Rh(111) with 6.0 Cl per nm² on its terrace, etch step *RhCl2 + *Cl → RhCl3(g) (the Rh is an adatom, and takes Cl from the terrace), 0.99 nm² cell by r²SCAN+rVV10 (remark: another form of the site takes a further ligand with no barrier; r2SCAN+rVV10's magnetism here may be an artefact; the open-shell product is less sure) -> ZPE correction to the reaction energy toward the non-interacting products -0.03 eV
adsorbate-free anatase TiO<sub>2</sub>(101), etch step *TiBr + HBr(g) → *TiBr-Br + H (on 1 O) (HBr splitting its H-Br bond; once the site has reacted with 1 HBr), simulation box with 1.16 nm² in-plane area by r²SCAN+rVV10 (remark: other bonds change too; the product isn't quite the equation's) -> ZPE correction to the reaction energy (separated reactants → product) 0.14 eV
otherwise bare Si(001)-(2×1) strained +1.5% in plane, reaction SiH2* → SiH* + H* (decomposition of an adsorbed fragment; the group's H moves to a surface Si atom that is two bonds from its site) bridging the two atoms of one dimer (Si and Si), slab model with a 2.44 nm² lateral cell by r²SCAN+rVV10 (remark: the path was followed in a higher electronic state) -> ZPE correction to the reaction energy -0.02 eV
(001)-oriented silicon with an otherwise bare 2×1 surface and rebonded SB step edges, reaction H* + H* → H2(g) (recombinative desorption) at the two atoms of the upper terrace's last dimer (Si-H and Ge-H), slab model with a 4.73 nm² lateral cell by r²SCAN+rVV10 (remark: other bonds change too; the steps were kept buckled, though a level form with spins is lower in some methods) -> difference in zero-point energy between the separated products and the reactant state (products minus reactant) -0.15 eV
hydrogenated amorphous silicon carbonitride (SiCN:H) with 39% H (modelled as Si36N22C28H54), reaction Si-H + H2 → Si-H + H2 of one molecule with one Si-H bond, at one 1.5 Å bond picked as typical, with the attacked Si bonded to 1 H, 1 N and 2 C, and the leaving H to 1 Si by r²SCAN+rVV10 (remark: the glass is a bond-switching model; an exchange, so it measures only a rearrangement of the glass) -> ZPE correction to the reaction energy (relative to the free gas and the empty glass, by-product removed to the gas phase) 0.00 eV
GaN(0001), with three Cl for every four top Ga atoms, etch step *GaCl2 + *N + HF(g) + H2O(g) → *GaCl2-F + *N-H + H2O(g) (HF splitting its H-F bond over GaCl2 and N, with H2O as the proton's relay), 1.05 nm² cell by r²SCAN+rVV10 (remark: other bonds change too; the polar slab has an unscreened field; the product isn't quite the equation's) -> zero-point energy correction to the reaction energy, from separated reactants to separated products 0.13 eV
CuCl<sub>2</sub>(001), ligand transfer Cl* + Zn(C2H5)2 → C2H5* + ZnCl(C2H5), which hands C2H5 to a top Cu atom (originally bonded to 4 Cl), periodic surface cell, 1.67 nm² in area by r²SCAN+rVV10 (remark: a lower magnetic state may exist; the product has a lower form) -> zero-point energy correction to the reaction energy, from separated reactants to separated products 0.01 eV
Al(111) with a terrace Cl coverage of 3.6 nm⁻², etch step *AlCl + *Cl → AlCl2(g) (the Al is an adatom, and takes Cl from the terrace), periodic surface cell, 1.10 nm² in area by r²SCAN+rVV10 (remark: another form of the site takes a further ligand with no barrier; other bonds change too; the open-shell product is less sure) -> ZPE correction to the reaction energy toward the non-interacting products -0.02 eV
In<sub>2</sub>O<sub>3</sub> (amorphous), reaction In-O + HF → In-F + H-O of one molecule with one In-O bond, for one representative 2.14 Å In–O bond, attacked In coordinated by 6 O, leaving O by 3 In, at 100° and 118° to the breaking bond by r²SCAN+rVV10 (remark: a learned potential made the glass; other bonds change too; the molecule falls apart with no barrier; the attacked bond doesn't fully break) -> zero-point contribution to the energy of reaction (referenced to the isolated molecule and pristine glass) 0.10 eV
uncovered Ir(111) surface, etch step Cl2(g) → Cl (on 1 Ir) + Cl (on 3 Ir) (Cl2 breaking its Cl-Cl bond), periodic surface cell, 1.02 nm² in area by r²SCAN+rVV10 -> zero-point energy correction to the reaction energy, from separated reactants to product 0.02 eV
ZrO<sub>2</sub> (amorphous), reaction Zr-O + HCl → Zr-Cl + H-O of one molecule with one Zr-O bond, for one representative 2.05 Å Zr–O bond, attacked Zr coordinated by 7 O, leaving O by 3 Zr, at 98° and 140° to the breaking bond by r²SCAN+rVV10 (remark: a learned potential made the glass; other bonds change too; the molecule falls apart with no barrier; the attacked bond doesn't fully break; includes a lasting rearrangement of the glass) -> zero-point contribution to the energy of reaction (referenced to the isolated molecule and pristine glass) 0.17 eV
amorphous HfO2, reaction Hf-O + HBr → Hf-Br + H-O of one molecule with one Hf-O bond, at one 2.08 Å bond picked for a low product, with the attacked Hf bonded to 6 O, and the leaving O to 3 Hf at angles of 111° and 139° to the bond by r²SCAN+rVV10 (remark: a learned potential made the glass; other bonds change too; the molecule falls apart with no barrier) -> zero-point contribution to the energy of reaction (referenced to the isolated molecule and pristine glass) 0.19 eV
Si<sub>2</sub>N<sub>2</sub>O (amorphous), reaction Si-O + H2 → Si-H + H-O of one molecule with one Si-O bond, site selected as typical, Si–O distance 1.65 Å, first shell of 1 O and 3 N for the attacked Si and 2 Si for the leaving O, Si–O–Si = 115° by r²SCAN+rVV10 (remark: a learned potential made the glass; other bonds change too) -> zero-point contribution to the energy of reaction (referenced to the isolated molecule and pristine glass) 0.25 eV
Mo(110) with a terrace F coverage of 8.0 nm⁻², etch step *MoOF + *F → MoOF2(g) (the Mo is an adatom, and takes F from the terrace), periodic surface cell, 1.12 nm² in area by r²SCAN+rVV10 (remark: other bonds change too; the open-shell product is less sure) -> ZPE correction to the reaction energy toward the non-interacting products -0.04 eV
amorphous AlOF, ligand transfer F* + Sn(acac)2 → acac* + SnF(acac), which hands acac to a top Al atom (originally bonded to 4 F and 2 O), 1.39 nm² cell by r²SCAN+rVV10 (remark: one site of one small amorphous model; the product has a lower form; the starting site has a lower form) -> zero-point energy correction to the reaction energy, from separated reactants to separated products -0.01 eV
Ta(110) with a terrace Cl coverage of 0.8 nm⁻², etch step *TaCl3 + *Cl → TaCl4(g) (the Ta is an adatom, and takes Cl from the terrace), periodic surface cell, 1.23 nm² in area by r²SCAN+rVV10 (remark: the open-shell product is less sure) -> ZPE correction to the reaction energy toward the non-interacting products -0.03 eV